With hybrid DFT (HSE06), we obtain for LaTaO4 in Cmc21 (-1.5% biaxial strain in the (100) plane) a computed E_gap of 4.85 eV.
Calculations on tetragonal Li2NaBrI2 in No. 139 with DFT (PBEsol) yield a computed E_gap of 3.95 eV.
With PBEsol+D3(BJ), we obtain for tetragonal AlP in No. 136 a computed E_gap of 1.71 eV. When AlP (F-43m) is measured, the band gap is 2.49 eV.
With DFT (r2SCAN), we obtain for tetragonal Mg3BN3 in No. 123 (+2.4% uniaxial strain along [110], other dimensions held) a computed E_gap of 0.57 eV.
Calculations on trigonal SnPb2STe2 in No. 156 with TPSSh yield a computed E_gap of 0.75 eV.
Calculations on monoclinic MgCdSSe in No. 8 with DFT (r2SCAN) yield a computed E_gap of 2.21 eV.
With r2SCAN+SOC, we obtain for tetragonal CaFr2H4 in No. 139 a computed E_gap of 3.10 eV.
With mBEEF, we obtain for tetragonal GaAl4 in No. 87 a computed E_gap of 0.00 eV.
Calculations on orthorhombic Pt5Hf in No. 65 with hybrid DFT (HSE06) yield a computed E_gap of 0.00 eV.
With HSE06+D3(BJ), we obtain for 2H-WS2 in No. 194 (-2% biaxial strain in the (0001) plane) a computed E_gap of 1.63 eV. Experimentally, unstrained WS2 (P63/mmc) has a band gap of 1.4 eV (bulk, indirect).
Calculations on Nb2PtAu in P4/mmm with DFT (LDA) yield a computed E_gap of 0.00 eV.
Calculations on trigonal Zn6HgCdS8 in No. 156 with DFT (PBEsol) yield a computed E_gap of 0.84 eV.